rev-vdW-DF2 predicts that Te interstitial within a freestanding 2H-MoTe2 monolayer (remark: the same atoms are lower as another defect; not checked against measurements) has an uncharged defect formation energy with solid tellurium as the reservoir of 3.54 eV, a neutral defect formation energy (Mo-rich) of 3.80 eV and a neutral defect formation energy (Te-rich) of 3.54 eV.

RPBE on r2SCAN geometries predicts that Mo migration by the vacancy mechanism in W in Im-3m (on W's site, paired with a vacancy of W) (remark: the same calculation in r2SCAN missed its lab check on differences between solutes) has an E_a for diffusion, equilibrium c_v of 4.88 eV and a diffusion activation energy at constant vacancy concentration of 1.64 eV.

rev-vdW-DF2//r2SCAN+rVV10 gives the reaction Zr(C2H5)2* + F* + C2H6(g) → Zr(C2H5)3* + HF(g) at the added Zr atom (originally bonded to 6 F) on β-ZrF4(100) with one added ZrF4 unit (1.54 nm² cell) (remark: not checked against measurements) a reaction energy of the ligand's uptake of 2.97 eV.

ωB97M-V/SMD//B3LYP-D4 predicts that Ge–H bond scission by HF(aq) in the GeH(SiH3)F–H cluster model of SiGe (associative attack at 1 molar etchant, with 3 more water molecules included explicitly) (remark: this method missed its lab check; the change with temperature is unreliable; ωB97M-V's barriers for Ge and SiGe are far above those from measured etch rates) has a maximum Gibbs energy rise from the reactants or any minimum to a later transition state at 80 °C of 134.8 kJ/mol and a log10 of the per-bond transition state theory rate in s⁻¹ at 80 °C in 1 M etchant of -7.1.